CsZnCrTe3 in P21/m
functional: r²SCAN+rVV10
mean local plus induced spin moment per Cr atom: 3 Bohr magnetons

AuNi4Er in F-43m
functional: DFT-r2SCAN
mean local plus induced spin moment per Ni atom: 0.33 Bohr magnetons

Gd2CsF7 in Cmmm
functional: DFT-r2SCAN
mean local plus induced spin moment per Gd atom: 7 Bohr magnetons

TiGdO3Cl in C2/m
functional: DFT-r2SCAN
mean local plus induced spin moment per Gd atom: 7 Bohr magnetons

BaCrF6 in C2/m
functional: r²SCAN+U
mean local plus induced spin moment per Cr atom: 2 Bohr magnetons

LuFe2Si2 in I4/mmm
functional: DFT-r2SCAN
mean local plus induced spin moment per Fe atom: 2.47 Bohr magnetons

VBa2F8 in C2/m
functional: r²SCAN+U
mean local plus induced spin moment per V atom: 1 Bohr magnetons

Sm2CoMnO6 in P21/c
functional: r²SCAN+U
mean local plus induced spin moment per Co atom: 3 Bohr magnetons
mean local plus induced spin moment per Mn atom: 3 Bohr magnetons

β-K2SO4-type rubidium tetrachlorocobaltate
functional: r²SCAN+U+rVV10
mean local plus induced spin moment per Co atom: 3 Bohr magnetons

Gd2Cs3Cl9 in R-3c
functional: r²SCAN+rVV10
mean local plus induced spin moment per Gd atom: 7 Bohr magnetons

NaCr(CO3)2 in R-3
functional: r²SCAN+U
mean local plus induced spin moment per Cr atom: 3 Bohr magnetons

TcRb2I2Cl4 in I4/mmm
functional: r²SCAN+rVV10
mean local plus induced spin moment per Tc atom: 3 Bohr magnetons

FeGeOSe in Pca21
functional: DFT-r2SCAN
mean local plus induced spin moment per Fe atom: 4 Bohr magnetons

CrYS3 in Pnma
functional: DFT-r2SCAN
mean local plus induced spin moment per Cr atom: 3 Bohr magnetons

LiNiO2 in C2/m
functional: r²SCAN+U
mean local plus induced spin moment per Ni atom: 1 Bohr magnetons

CsRbGd2Te4 in P-6m2
functional: r²SCAN+rVV10
mean local plus induced spin moment per Gd atom: 7 Bohr magnetons